Calculations on CH3C(C)C(CH)CH3* → CH3C(C)C(C)CH3* + H* on Ru(0001) with rev-vdW-DF2 (remark: this method missed its lab check) yield an activation barrier from the adsorbed reactant of 0.30 eV.